Simulation summary

otherwise clean InP(110), reaction H2(g) + CH3* → H* + CH4(g) (exchange with a surface group; the molecule's H atom bonds to the surface group's C atom, and the rest of the molecule stays on the surface) at a surface In atom, a neighbouring P bears H, 1.47 nm² cell; r2SCAN+rVV10 (remark: not checked against measurements); activation barrier (from the adsorbed state): 1.21 eV; transition-state energy (relative to the separated reactants): 1.11 eV; reverse barrier (from the adsorbed products): 1.46 eV; overall barrier (largest rise from any state to a later one, desorption included): 1.21 eV
α-Al2O3(0001) bearing 15.3 bridging OH per nm² (hydroxylated), reaction O-H* + GeF4 → O-GeF3* + HF (first ligand exchange), computational cell spanning 1.37 nm^2; HSE06-D3(BJ)//r2SCAN+rVV10 (remark: r2SCAN+rVV10 missed its lab check on barriers); activation barrier (from an intermediate): 0.45 eV; transition-state energy (relative to the separated reactants): -1.05 eV; reverse barrier (from an intermediate): 0.37 eV
hydroxylated rutile SnO2(110), with 4.7 terminal OH and 4.7 bridging OH per nm², reaction O-H* + SnBr4 → O-SnBr3* + HBr (first ligand exchange), 1.29 nm² cell; RPBE//r2SCAN+rVV10 (remark: r2SCAN+rVV10 missed its lab check on barriers; a lower path may exist; sensitive to the slab's thickness); activation barrier (from the adsorbed state): 1.29 eV; transition-state energy (relative to the separated reactants): 1.99 eV; reverse barrier (from the adsorbed products): 0.83 eV; overall barrier (largest rise from any state to a later one, desorption included): 1.99 eV
θ-TaN(0001), with a full layer of NH in the places of the next N, reaction N-Ta(NtBu)(NEt2)2* + NH2 → N-Ta(NtBu)(NEt2)(NEtCHMe)* + NH3 (hydrogen abstraction by a radical; following N-H* + Ta(NtBu)(NEt2)3 → N-Ta(NtBu)(NEt2)2* + HNEt2; the grafted Ta is bonded to one N of the surface), 0.89 nm² cell; r2SCAN+rVV10 (remark: not checked against measurements); activation barrier (from the adsorbed state): 0.03 eV
hydroxylated beta-Ga2O3 (010) surface with 5.8 terminal and 5.8 bridging OH groups per square nanometre, reaction O-H* + Ti(NMe2)4 → O-Ti(NMe2)3* + HNMe2 (first ligand exchange), 1.37 nm² simulation cell; ωB97M-V//r2SCAN+rVV10 (remark: r2SCAN+rVV10 missed its lab check on barriers; a lower path may exist); activation barrier (from the adsorbed state): 0.17 eV; transition-state energy (relative to the separated reactants): -0.94 eV; reverse barrier (from the adsorbed products): 0.88 eV; overall barrier (largest rise from any state to a later one, desorption included): 0.40 eV
clean GaAs(110), reaction NH2N(CH3)2(g) → NH2* + N(CH3)2* (dissociative adsorption; NH2 goes to the As atom and N(CH3)2 to the Ga atom) at two bonded surface atoms (bare Ga and bare As), 1.35 nm² cell; rev-vdW-DF2//r2SCAN+rVV10 (remark: r2SCAN+rVV10 missed its lab check on barriers; a spin crossing wasn't calculated); activation barrier (from the adsorbed state): 1.34 eV; transition-state energy (relative to the separated reactants): 0.10 eV; reverse barrier: 1.13 eV
amorphous-phase Hf2Si2O5N2, reaction Hf-O + NH3 → Hf-NH2 + H-O of one molecule with one Hf-O bond, for one 2.02 Å Hf–O bond chosen for its low-energy transition state, attacked Hf coordinated by 6 O, leaving O by 2 Hf, Hf–O–Hf angle 104°; rev-vdW-DF2 on r2SCAN+rVV10 geometries (remark: barely checked against measurements; a learned potential made the glass; other bonds change too; probably about 0.2 eV too low, to judge by coupled cluster on molecules; the search is unsure in glasses with a metal; includes the molecule's move from another atom, where it may react more easily); activation barrier (from the molecule's lowest state beside the bond): 0.39 eV
otherwise clean (110)-oriented AlAs surface, reaction H2(g) + CH3* → H* + CH4(g) (exchange with a surface group; the molecule's H atom bonds to the surface group's C atom, and the rest of the molecule stays on the surface) at a surface Al atom, neighbouring As capped by H, 1.36 nm² simulation cell; ωB97M-V//r2SCAN+rVV10 (remark: not checked against measurements); activation barrier (from the adsorbed state): 1.42 eV; transition-state energy (relative to the separated reactants): 1.26 eV; reverse barrier (from the adsorbed products): 1.40 eV; overall barrier (largest rise from any state to a later one, desorption included): 1.42 eV
OH-covered a-InGaZnO4 with 6.9 OH sites per nm², reaction O-H* + Sn(tBu)(NMe2)3 → O-Sn(tBu)(NMe2)2* + HNMe2 (first ligand exchange), computational cell spanning 1.16 nm^2; HSE06-D3(BJ)//r2SCAN+rVV10 (remark: r2SCAN+rVV10 missed its lab check on barriers; a barrierless path may exist; one patch of a glass that a learned potential made); activation barrier (from the adsorbed state): 0.36 eV; transition-state energy (relative to the separated reactants): -1.41 eV; reverse barrier (from the adsorbed products): 0.82 eV; overall barrier (largest rise from any state to a later one, desorption included): 0.61 eV
otherwise clean (110)-oriented InSb surface, reaction C2H5* → H* + C2H4(g) (β-hydride elimination; the group's β H atom goes to a surface Sb atom that is three or more bonds from its site) at two bonded surface atoms (In-C2H5 and bare Sb), 1.80 nm² simulation cell; RPBE//r2SCAN+rVV10 (remark: not checked against measurements); activation barrier (largest rise from a minimum to a saddle): 1.79 eV; reverse barrier (from the adsorbed products): 0.27 eV; overall barrier (largest rise from any state to a later one, desorption included): 1.79 eV
β-Si3N4(0001) with 6.0 NH2 and 6.0 NH per nm², reaction N-SiF3* + NH3 → N-SiF2(NH2)* + HF (co-reactant's ligand exchange; following N-H* + SiF4 → N-SiF3* + HF; the grafted Si is bonded to one NH of the surface), 1.50 nm² cell; RPBE//r2SCAN+rVV10 (remark: r2SCAN+rVV10 missed its lab check on barriers); activation barrier (from the adsorbed state): 0.75 eV; transition-state energy (relative to the separated reactants): 0.75 eV; reverse barrier (from the adsorbed products): 0.36 eV; overall barrier (largest rise from any state to a later one, desorption included): 0.91 eV
amorphous-phase TiO2, reaction Ti-O + CH3OH → Ti-OCH3 + H-O of one molecule with one Ti-O bond, attack on Ti bonded to 5 O, cleaving one 1.93 Å bond to O that bridges 2 Ti at 155°, site chosen for low product energy; r2SCAN on r2SCAN+rVV10 geometries (remark: barely checked against measurements; a learned potential made the glass; other bonds change too; probably about 0.2 eV too low, to judge by coupled cluster on molecules; the search is unsure in glasses with a metal; the attacked bond doesn't fully break); activation barrier (from the molecule's lowest state beside the bond): 1.35 eV
clean germanium (001) surface with a 2×1 reconstruction, reaction B(CH3)3(g) → B(CH3)2* + CH3* (dissociative adsorption; the two halves go to the two atoms of one dimer) at whichever two nearby dimer atoms give the lowest path (bare Ge and bare Ge), 2.56 nm² simulation cell; r2SCAN+rVV10 (remark: this method missed its lab check on barriers); activation barrier (from the adsorbed state): 0.50 eV; transition-state energy (relative to the separated reactants): 0.01 eV; reverse barrier: 1.25 eV; overall barrier (largest rise from any state to a later one): 0.50 eV
Co(0001) clean surface, reaction SiH4 → SiH3* + H* (dissociative adsorption), 0.84 nm² simulation cell; r2SCAN+rVV10 (remark: this method missed its lab check on barriers; no saddle was found; the barrier from the intact adsorbed state is unknown); activation barrier (from the start of the path): 0.00 eV
(101) surface of α-cristobalite SiO2 with a single-silanol density of 4.9 nm⁻², etch step (*O)3Si(CH3) + HCl(g) → (*O)3SiCl + CH4(g) (HCl replacing CH3), lateral cell size: 1.63 nm²; rev-vdW-DF2//r2SCAN+rVV10 (remark: r2SCAN+rVV10 missed its lab check on barriers); activation barrier (from the adsorbed state): 2.01 eV
Br-Si(111) surface with each top Si atom singly terminated, etch step (*Si)3SiBr + MeOH(g) → (*Si)3Si(OCH3) + HBr(g) (MeOH replacing Br), lateral cell size: 1.15 nm²; HSE06-D3(BJ)//r2SCAN+rVV10 (remark: r2SCAN+rVV10 missed its lab check on barriers); activation barrier (from the adsorbed state): 2.60 eV; transition-state energy (relative to the separated reactants): 2.37 eV; reverse barrier (from the adsorbed products): 2.36 eV; overall barrier (largest rise from any state to a later one, desorption included): 2.60 eV